activated complex in the gas-phase protolytic reaction between SiH(CH₃)₃ and PH₃ that yields CH₃Si(CH₃)₂PH₂ and H₂, singlet reaction channel by ωB97X-D3(BJ) => Si-H distance (breaking bond) 1.92 Å, Si-H Mayer bond order (breaking bond) 0.39, H-P distance (breaking bond) 1.51 Å, H-P Mayer bond order (breaking bond) 0.72, Si-P distance (forming bond) 2.35 Å, Si-P Mayer bond order (forming bond) 0.82
transition state of the gas-phase ligand exchange SiH(N(CH3)2)3 + AlCl3 → SiCl(N(CH3)2)3 + AlHCl2, singlet reaction channel by ωB97X-D3(BJ) => Si-H distance (breaking bond) 1.92 Å, Si-H Mayer bond order (breaking bond) 0.26, Al-Cl distance (breaking bond) 2.19 Å, Al-Cl Mayer bond order (breaking bond) 0.81, Si-Cl distance (forming bond) 2.53 Å, Si-Cl Mayer bond order (forming bond) 0.42
the first transition state in the aqueous oxidation of the Si-H bond of SiH2(GeH3)-H (a cluster model of SiGe) by H2O2 with HF, 3 further explicit waters, etchant at 1 mol/L, its parts already together, multistep oxidation; at this point: Si-O forms and 4 H transfers by B3LYP-D4/C-PCM => Si-H distance (bond to the leaving group) 1.486 Å, magnitude of the imaginary frequency 70 cm-1, Si-O distance (forming bond) 2.233 Å, angle between the forming bond and the bond to the leaving group 75 degrees
gas-phase oxidative addition Ru(acac)2(CO) + SiH2Cl2 → RuH(SiHCl2)(acac)2(CO), acac: acetylacetonate by ωB97X-D3(BJ) (remark: the bond is only partly broken in the product) => Si-H distance (broken bond, in the product) 1.67 Å, Si-H Mayer bond order (broken bond, in the product) 0.49, Ru-Si distance (new bond in the product) 2.40 Å, Ru-Si Mayer bond order (new bond in the product) 0.69, Ru-H distance (new bond in the product) 1.62 Å, Ru-H Mayer bond order (new bond in the product) 0.51
second intermediate in the aqueous oxidation of the Si-H bond of SiH(NH2)2-H (a cluster model of hydrogen-rich nitride or polysilazane) by HO2⁻, 3 further explicit waters, etchant at 1 mol/L, multistep oxidation; at this point: adduct by B3LYP-D4/C-PCM => Si-H distance (bond to the leaving group) 1.487 Å, Si-O distance (new bond) 1.715 Å, angle between the new bond and the bond to the leaving group 99 degrees
the gas-phase ligand exchange SiH2I2 + In(CH3)3 → SiHI2CH3 + InH(CH3)2 by ωB97X-D3(BJ) => Si-H distance (reacting bond in the first reactant) 1.48 Å, Si-H Mayer bond order (reacting bond in the first reactant) 0.94, Hirshfeld charge on the Si in the first reactant 0.24 e, In-C distance (reacting bond in the second reactant) 2.15 Å, In-C Mayer bond order (reacting bond in the second reactant) 1.03, Hirshfeld charge on the In in the second reactant 0.60 e
transition state of the gas-phase oxidative addition Rh(C2H4)2(acac) + SiH2Cl2 → RhH(SiHCl2)(C2H4)2(acac), singlet path; acac: acetylacetonate by ωB97X-D3(BJ) => Si-H distance (breaking bond) 1.51 Å, Si-H Mayer bond order (breaking bond) 0.72, Rh-Si distance (forming bond) 2.69 Å, Rh-Si Mayer bond order (forming bond) 0.32, Rh-H distance (forming bond) 1.90 Å, Rh-H Mayer bond order (forming bond) 0.24
the gas-phase addition Mo((CH3)3CN)2Cl2 + SiH4 → MoH(SiH3NC(CH3)3)((CH3)3CN)Cl2 by ωB97X-D3(BJ) => Si-H distance (broken bond, in the product) 3.52 Å, Si-H Mayer bond order (broken bond, in the product) 0.00, Mo-H distance (new bond in the product) 1.68 Å, Mo-H Mayer bond order (new bond in the product) 0.88, Si-N distance (new bond in the product) 1.76 Å, Si-N Mayer bond order (new bond in the product) 0.92